[PBEsol ΔSCF on r2SCAN+rVV10 geometries] O-covered W(110) (0.50 ML, threefold sites, 2×1), surface W atom (bonded to 10 W, and to Cl and Hf of the adsorbate; 1.1 Å below the adsorbate-free surface's top heavy atom) beside the adsorbed product of the step HfCl4 → HfCl3* + Cl*, adsorbed at a surface density of 0.88 × 10¹⁴ per cm² (remark: its lab check passed, but had no case like this; the product may have lower forms): core-level W 4f7/2 binding energy (from the Fermi level, calibrated to one measured line) = 31.27 eV, core-level W 4f7/2 binding-energy shift (relative to the substrate's own line) = -0.12 eV